Simulation summary

Q: What does r²SCAN+SOC give for the (010) surface of Sr2N2Cl [C2/c] (4.1 Å film)?
A: The electronic density of states near the Fermi level (within about 0.2 eV) is 0.434 states/eV per atom.

Task: estimate the DFT-PBEsol result for the neutral Se vacancy in tetragonal NpOSe [P4/nmm] (24-site supercell).
Answer: mean outward NN displacement Δr around the defect -0.035 Å and max. displacement of host atoms 0.091 Å

Task: estimate the DFT-PBEsol result for Se-site P in tetragonal Zn4Zr3Se [I4/mcm] (1 out of 4).
Answer: ΔE_sub -0.42 eV

Task: estimate the DFT-r2SCAN result for monoclinic MoTa3Hf4Ge4 [Pm].
Answer: mean bond length at the Mo site for 6-fold coordination 2.676 Å and mean bond length at the Ta site for 6-fold coordination 2.697 Å

Task: estimate the optB88-vdW result for a neutral Li interstitial in hexagonal LaHCl2 [P63/mmc] (32 atoms per supercell, pure elements as reference).
Answer: formation energy 0.14 eV

Task: estimate the r²SCAN+D3(BJ) result for the neutral O vacancy (next to 1 Al, 1 Ga and 2 Mg) in monoclinic AlGaMgO4 [C2/m] (42 atoms per supercell, pure elements as reference) (remark: doubtful: it includes the strain energy of another functional's geometry).
Answer: formation energy 6.22 eV

Q: What does DFT-HSE06 give for N-site F in delta′-Ti2N (1 out of 10)?
A: The electronic density of states near the Fermi level (within about 0.4 eV) is 0.357 states/eV per atom.

Task: estimate the DFT-HSE06 result for neutral interstitial Cd in orthorhombic ZnCd5STe5 [Pmm2] (24-site supercell).
Answer: theoretical ε(lowest unoccupied) − ε(highest occupied) 0.000 eV

Task: estimate the DFT-PBEsol result for the (10-10) surface of Sc2BiSe [R-3m] (3.4 Å film).
Answer: E_vac − E_F 4.05 eV

Task: estimate the DFT-PBEsol result for HoCoGe2 [Cmcm].
Answer: electronic density of states near the Fermi level (within about 0.2 eV) 1.480 states/eV per atom, DOS spin polarization near E_F -65.95 % and maximum atom-resolved spin moment 3.623 μB

Task: estimate the DFT-HSE06 result for cubic InSrBa [F-43m] (remark: doubtful: it includes the strain energy of another functional's geometry).
Answer: E_f -0.25 eV per atom

Q: What does DFT-HSE06 give for tetragonal ordered In0.8Al0.2P0.6Sb0.4 [I-4m2]?
A: The theoretical largest energy gap near the Fermi level is 0.875 eV and the theoretical ε(lowest unoccupied) − ε(highest occupied) is 0.875 eV.